Q: What does DFT-r2SCAN give for Hf2GeSiO8 (space group I-4) (remark: doubtful: the result may have an error that comes from the set-up or the analysis)?
A: The mean distance from the Hf site to its first shell of neighbours is 2.151 Å.